DFT results

With HSEsol, we obtain for Na₂SiSe₃ [P2₁/c, no. 14] (on the lattice of Ag2SiSe3) a theoretical lowest direct bandgap of 3.307 eV.

With rVV10, we obtain for C4H8N2O4 [C2/m] (at 6 GPa) a theoretical lowest direct bandgap of 2.869 eV.

Calculations on ScInN2 [R-3m] with PBEsol yield a theoretical lowest direct bandgap of 2.519 eV.

With DD-r2SCANH, we obtain for C₅H₇N₁₁O₆ [P1̄, no. 2] (at 4 GPa) a theoretical lowest direct bandgap of 4.059 eV.